DFT results

r2SCAN run on K3AlO3 (No. 12) finished: electron effective mass at 15° from [101] = 0.45 mₑ, electron effective mass along b = 0.47 mₑ, electron effective mass at 11° from [10−1] = 0.49 mₑ
r2SCAN+rVV10 run on ordered Ba0.5Sr0.5As (No. 189) finished: electron mass m* in the basal (ab) plane = 1.2 mₑ, effective mass of electrons along the crystallographic c axis = 0.13 mₑ